Computed values

Formula; System; Functional; Remark; ¹⁷O quadrupole coupling constant (C_Q) [MHz]
amorphous InGaZnO4 quenched at 270 K/ps; O atom (bonded to 2 In and 2 Ga at 1.82 to 2.62 Å), defect-free, melt-quenched sample 2; r²SCAN with semicore states; "such values missed their lab check; a learned potential made the glass"; 4.42